Simulation summary

Compound	Symmetry	Case	Functional	Remark	E_vac − E_CBM [eV]
C3NH5Br	-	I atom occupying a Br lattice site in a sheet, 1 in every 4 substituted	r2SCAN+D3(BJ)-ATM	doubtful: the cell isn't fully relaxed	3.01
CuRbCs4Sb2 (10-10)	No. 166	film thickness 9.1 Å	r2SCAN+rVV10	-	1.40
MoAl2O6 (0 0 1)	No. 136	film thickness 12.9 Å	WC	-	3.89
TlCaBr3	No. 11	2D form, 2-layer stack	DFT-HSE06	-	2.24
In3Se2S2 (0 1 0)	No. 12	film thickness 7.7 Å	DFT-r2SCAN	-	3.82
ScSb5Se6Te3	-	2D form	DFT-r2SCAN	doubtful	3.83
scandium(III) sulfide (Sc2S3)	No. 15	(0 1 0) surface plane, film thickness 10.8 Å	DFT-PBEsol	-	4.27
MoWS3Se	-	In atom occupying a W lattice site in a sheet, 1 in every 6 substituted	HISS	doubtful	5.30
CaKAs (1 0 0)	No. 129	film thickness 5.1 Å	DFT-PBEsol	-	1.80
ZrTeS4	-	2D form	HLE16	-	6.28
AuCsC2 (1 1 0)	No. 123	film thickness 16.7 Å	DFT-HSE06	-	2.40
ZrKF5 (0 0 1)	No. 71	film thickness 9.1 Å	DFT-r2SCAN	-	3.22
PbCsAs (0 1 0)	No. 160	film thickness 6.5 Å	HISS	-	2.40
Zn2HgTe3 (0 1 0)	No. 9	film thickness 13.2 Å	DFT-HSE06	-	3.71
Al2Ga3As5 (1 0 0)	No. 119	film thickness 6.0 Å	HSE03	-	4.75
Sn3Mn2O8 (1 1 0)	No. 12	film thickness 10.5 Å	DFT-r2SCAN	-	5.01